crystal & system & method & length of the shortest adsorbate-to-surface In-Ru bond [Å] & length of the shortest adsorbate-to-surface Cl-Ru bond [Å] \\
\hline
InCl$_{3}$ on clean Ru(0001) & coverage 0.99 per nm², reacted: split into InCl (on Ru) and 2 × Cl (on Ru), 2 In-Cl bonds opened & r²SCAN+rVV10 & 2.71 & 2.45 \\